Task: estimate the r2SCAN+rVV10 result for the reaction Sn-O + CH3OH → Sn-OCH3 + H-O of one molecule with one Sn-O bond in a-SnO2 (at one 2.28 Å bond picked as typical, with the attacked Sn bonded to 6 O, and the leaving O to 3 Sn at angles of 100° and 136° to the bond, before the molecule comes) (remark: a learned potential made the glass).
Answer: Bader charge of the attacked Sn 2.54 e and Bader charge of the leaving O -1.29 e